First-principles data

According to PBEsol, CoPSe [P21/c] has a mean atomic volume of 14 Å³ per atom.
At the PET-OMAD-S (machine-learned potential) level, Pt8Ag [I4/mmm] shows a mean atomic volume of 15 Å³ per atom.
At the PET-OMat-S (machine-learned potential) level, V2CuGa [P21/m] shows a mean atomic volume of 14 Å³ per atom.
At the r²SCAN level, Ga3NAsSb [Imm2] shows a mean atomic volume of 20 Å³ per atom.
At the PBEsol level, TaRuAu [I4mm] shows a mean atomic volume of 16 Å³ per atom.
According to r²SCAN, ordered In0.2Ga0.8As0.2Sb0.8 [Imm2] has a mean atomic volume of 29 Å³ per atom.
At the PBEsol level, MoIr2 [Pnma] shows a mean atomic volume of 14 Å³ per atom.
According to SevenNet-l3i5 (machine-learned potential), Sr3In2As4 [C2/m] has a mean atomic volume of 32 Å³ per atom.
At the LDA level, Pd5Ag3 [Cmmm] shows a mean atomic volume of 15 Å³ per atom.
According to PET-OMAD-S (machine-learned potential), In2AsSb [I-42d] has a mean atomic volume of 31 Å³ per atom.
According to r²SCAN, NiPdAuZn3 [I4/mmm] has a mean atomic volume of 14 Å³ per atom.
According to PET-OMAD-S (machine-learned potential), GaAl5 [P-6m2] has a mean atomic volume of 16 Å³ per atom.
According to PBEsol, KNaO [P3m1] has a mean atomic volume of 20 Å³ per atom.
At the PET-OMAD-S (machine-learned potential) level, Pd3AgCu2 [P-3m1] shows a mean atomic volume of 14 Å³ per atom.
According to PBEsol, NbTa5W3 [Imm2] has a mean atomic volume of 17 Å³ per atom.
According to HSE06, MoRu4Ni3 [Pmm2] has a mean atomic volume of 13 Å³ per atom.
According to LDA, ScMnS2 [P4/mmm] has a mean atomic volume of 16 Å³ per atom.
At the PBEsol level, Ir8Te5S7 [P1] shows a mean atomic volume of 19 Å³ per atom.
According to PET-MAD-S 1.6 (machine-learned potential), V7Ge [I4/mmm] has a mean atomic volume of 13 Å³ per atom.
According to BEEF-vdW, SrPd3CuAg [P63/mmc] has a mean atomic volume of 20 Å³ per atom.
At the PBEsol level, Sr2InAs2 [Cmc21] shows a mean atomic volume of 30 Å³ per atom.
According to r2SCAN+D3(BJ)-ATM, NbMo3 [Fm-3m] has a mean atomic volume of 16 Å³ per atom.
According to HSE06, PdRhRu12 [P2/m] has a mean atomic volume of 13 Å³ per atom.
At the r²SCAN level, Zr3PtN [Cmcm] shows a mean atomic volume of 17 Å³ per atom.
At the r²SCAN level, La5Ag4Cu [P4/mmm] shows a mean atomic volume of 27 Å³ per atom.
According to PET-OMAD-S+D3(BJ) (machine-learned potential), ZrSe2 [P63mc] has a mean atomic volume of 23 Å³ per atom.
At the r2SCAN+rVV10 level, Pb3SnSe4 [I4/mmm] shows a mean atomic volume of 28 Å³ per atom.
At the r²SCAN level, ZnInGe [P-1] (remark: doubtful: it relaxed to a cell whose proportions differ from the given one's by over 8%) shows a mean atomic volume of 20 Å³ per atom.
According to r²SCAN, NaSr3PbB3N6 [R-3m] has a mean atomic volume of 15 Å³ per atom.
According to PET-OMat-S (machine-learned potential), Ti4Ru3Ag [Fmmm] has a mean atomic volume of 15 Å³ per atom.
According to PBEsol, Sr4LiHgPd8Sb6 [I-42m] has a mean atomic volume of 22 Å³ per atom.
At the rVV10 level, ordered Nb2Se0.5S0.5 [Imma] shows a mean atomic volume of 19 Å³ per atom.